At the r2SCAN level, ZrNiP2 (P4/nmm) shows a volumetric mass density of 6.08 g/cc, an energy relative to competing phases of 25 meV per atom, a cohesive energy Ec of 5.31 eV atom⁻¹ and a total DOS at the Fermi energy of 0.25 per eV per atom.